First-principles data

At the MACE-MPA-0 (machine-learned potential) level, Cd2 Ni3 Pd3 (#187) (superlattice with a 1 + 1 repeat) shows a bulk modulus of 112 GPa.
At the PET-MAD-S 1.6 (machine-learned potential) level, Ge2 Mo2 Nb1 Zr1 (#31) shows a bulk modulus of 164 GPa.
According to PET-OMAD-S (machine-learned potential), C2 Hf1 N2 Ta1 Ti2 (#8) (superlattice with a 1 + 1 repeat) has a bulk modulus of 262 GPa.
At the MACE-MPA-0 (machine-learned potential) level, Co1 Ti4 (#87) shows a bulk modulus of 122 GPa.